The reaction N-H* + RuCpEt(CO)2 → N-RuEt(CO)2* + CpH (RuCpEt(CO)2 = dicarbonyl(cyclopentadienyl)(ethyl)ruthenium) at a full inhibitor layer of acetylacetone (enol) (bound by Hacac + NH2* → C5H7O2* + NH3; 3.4 per nm²) on a-Si₃N₄ slab terminated by NH₂ (4.3 nm⁻²) and NH (4.3 nm⁻²) (10 Pa gas pressure, 1.16 nm² cell) was studied in transition-state theory on HSE06-D3(BJ)//r2SCAN+rVV10 (remark: not checked against measurements; from a constrained structure, not a true saddle; its edge-sharing tetrahedra may be unusually reactive; one patch of a glass that a learned potential made; the slab has a lower form; with estimated vibrations), where its common logarithm of the forward reaction rate coefficient (per second, from the adsorbed state) at 250 °C equals -42.4. The reaction [C2H3O2]* + AlMe2(OiPr) → Me* + [C2H3O2]AlMe(OiPr) (AlMe2(OiPr) = isopropoxodimethylaluminium) at a full inhibitor layer of acetic acid (bound by AcOH + OH* → C2H3O2* + H2O; 3.4 per nm²) on a-SiO₂ (4.1 OH/nm²) (10 Pa gas pressure, 1.45 nm² cell) was studied in transition-state theory on optB88-vdW//r2SCAN+rVV10 (remark: not checked against measurements; an unconfirmed saddle; one patch of a glass that a learned potential made; the slab has a lower form; with estimated vibrations), where its common logarithm of the forward reaction rate coefficient (per second, from the adsorbed state) at 250 °C equals -3.1.